First-principles data

Task: estimate the DFT-r2SCAN result for Sc6MoAs2 (P-62m).
Answer: density of states at the Fermi energy 0.47 per eV per atom

Task: estimate the r²SCAN+U result for CrO9Sr3Ta2 (P-3m1).
Answer: perceptual lightness L* 35, CIE a* -7, CIE 1976 b* coordinate -7 and C*_ab 10

Q: What does DFT-r2SCAN give for LaO8Rb3V2 (P21/m)?
A: The 3d-projected electron count per V site in the occupied bands is 3.0, the barycentre of the filled part of the V 3d band referenced to the valence band edge E_v is -2.67 eV, the 2p-projected electron count per O site in the occupied bands is 4.9 and the barycentre of the filled part of the O 2p band referenced to the valence band edge E_v is -1.61 eV.

Task: estimate the r²SCAN+U result for Bi2FeO6Zn (P4mm).
Answer: density of states at the Fermi energy 0.064 per eV per atom

Q: What does DFT-r2SCAN give for AuMn3Pt12 (P4/mmm)?
A: The electronic density of states N(E_F) with SO coupling is 0.79 per eV per atom.

Q: What does DFT-r2SCAN give for CuRuSc6 (I4/mmm)?
A: The worst-axis resistivity scaling figure of merit ρ_0 × λ is 58.5 ×10⁻¹⁶ Ω m².

Q: What does DFT-HSE06 give for O9Sb3Y (Cmcm)?
A: The calculated band gap E_g is 3.54 eV.

Q: What does DFT-HSE06 give for CaCdO4Sn (Imma)?
A: The calculated minimum direct band gap is 3.08 eV, the calculated band gap including spin-orbit coupling is 2.99 eV and the calculated spin-orbit-corrected direct band-gap energy is 3.08 eV.